Calculated properties

According to r²SCAN, Zr2AgAl(100) (space group I4/mmm) (6.4-Å-thick slab) has a γ_surf of 1.6 J/m².

According to HSE12s, the (10-10) surface of beta-Cr2N (space group P-31m) (12.3 Å film) (remark: doubtful: it includes the strain energy of another functional's geometry) has a γ_surf of 2.5 J/m².

At the PET-OMat-S (machine-learned potential) level, the (110) surface of MnFeGa (space group I4mm) (5.5 Å film) shows a γ_surf of 1.8 J/m².

According to GGA-PBEsol, Sc2IrAg(110) (space group Fm-3m) (9.3-Å-thick slab) has a γ_surf of 1.4 J/m².

At the GGA-PBEsol level, NbPt8(001) (space group I4/mmm) (3.9-Å-thick slab) shows a γ_surf of 2.4 J/m².

At the r²SCAN level, RbGeVCl6(11-20) (space group P312) (6.5-Å-thick slab) shows a γ_surf of 0.0 J/m².

According to HSEsol, MgSc2Fe(110) (space group P4/mmm) (8.8-Å-thick slab) (remark: doubtful: it includes the strain energy of another functional's geometry) has a γ_surf of 1.8 J/m².

According to GGA-PBEsol, Hf2B3(100) (space group Cmcm) (5.2-Å-thick slab) has a γ_surf of 3.7 J/m².

At the r²SCAN level, Ag8Al(100) (space group I4/mmm) (12.8-Å-thick slab) shows a γ_surf of 1.1 J/m².

At the r²SCAN level, BaMoF6(11-20) (space group R-3m) (7.5-Å-thick slab) shows a γ_surf of 0.1 J/m².

According to HSE, Sr2BeP2(100) (space group Cmc2_1) (3.9-Å-thick slab) (remark: doubtful: it includes the strain energy of another functional's geometry) has a γ_surf of 0.6 J/m².

According to GGA-PBEsol, BaSrCrO4(100) (space group P2_1/m) (11.1-Å-thick slab) has a γ_surf of 0.7 J/m².

According to MS0, the (010) surface of Ag2CdSiS3Se (space group Cm) (7.8 Å film) (remark: doubtful: it includes the strain energy of another functional's geometry) has a γ_surf of 0.3 J/m².

According to MS0, YGa3Al2(10-10) (space group P-3m1) (15.7-Å-thick slab) (remark: doubtful: it includes the strain energy of another functional's geometry) has a γ_surf of 1.2 J/m².

At the LDA level, Ca2Zn3Al(010) (space group Cm) (6.7-Å-thick slab) (remark: doubtful: it includes the strain energy of another functional's geometry) shows a γ_surf of 1.1 J/m².

According to r2SCAN-L, BaMoSbO6(11-20) (space group P312) (10.8-Å-thick slab) (remark: doubtful: it includes the strain energy of another functional's geometry) has a γ_surf of 0.6 J/m².

According to PET-MAD-S 1.6 (machine-learned potential), Hf2GaN(11-20) (space group R-3m) (6.4-Å-thick slab) has a γ_surf of 2.2 J/m².

At the r²SCAN level, the (010) surface of Ti3Ru (space group Immm) (13.3 Å film) shows a γ_surf of 2.2 J/m².

At the HSE level, PdAu2(10-11) (space group R-3m) (6.1-Å-thick slab) (remark: doubtful: it includes the strain energy of another functional's geometry) shows a γ_surf of 1.3 J/m².

At the SevenNet-l3i5 (machine-learned potential) level, YPt2GaGe(100) (space group P4/nmm) (8.3-Å-thick slab) shows a γ_surf of 1.0 J/m².

According to r²SCAN, Mg5VRh6(010) (space group Cmmm) (19.4-Å-thick slab) has a γ_surf of 1.5 J/m².

According to GGA-PBEsol, Y2Ir3Ga(10-10) (space group P6_3/mmc) (4.7-Å-thick slab) has a γ_surf of 2.0 J/m².

According to rev-vdW-DF2, the (11-20) surface of B2PSb (space group R3m) (3.5 Å film) (remark: doubtful: it includes the strain energy of another functional's geometry) has a γ_surf of 1.0 J/m².

According to WC, Cs2TlAs(010) (space group P2_1/m) (9.9-Å-thick slab) (remark: doubtful: it includes the strain energy of another functional's geometry) has a γ_surf of 0.2 J/m².

At the HSE level, Sr2PtIn6(10-10) (space group P-3m1) (11.2-Å-thick slab) (remark: doubtful: it includes the strain energy of another functional's geometry) shows a γ_surf of 0.5 J/m².

At the r²SCAN level, Sr3Ga2O6(101) (space group I4/mmm) (7.6-Å-thick slab) shows a γ_surf of 0.9 J/m².

According to SOGGA, Rh4Co(001) (space group C2/m) (5.6-Å-thick slab) (remark: doubtful: it includes the strain energy of another functional's geometry) has a γ_surf of 3.0 J/m².

At the LDA level, ordered PdGe0.5Si0.5(100) (space group P2_1) (14.8-Å-thick slab) (remark: doubtful: it includes the strain energy of another functional's geometry) shows a γ_surf of 0.9 J/m².

According to EAM (force field), the (11-20) surface of PtPdNi2 (space group R-3m) (5.3 Å film) has a γ_surf of 2.2 J/m².

According to TM, Cr3C2(110) (space group Cmcm) (10.7-Å-thick slab) (remark: doubtful: it includes the strain energy of another functional's geometry) has a γ_surf of 3.4 J/m².

According to GGA-PBEsol, Zr2V3Ru(10-10) (space group P6_3/mmc) (4.5-Å-thick slab) has a γ_surf of 2.5 J/m².

At the rev-vdW-DF2 level, CaPtAl(010) (space group Pbcm) (15.1-Å-thick slab) (remark: doubtful: it includes the strain energy of another functional's geometry) shows a γ_surf of 1.4 J/m².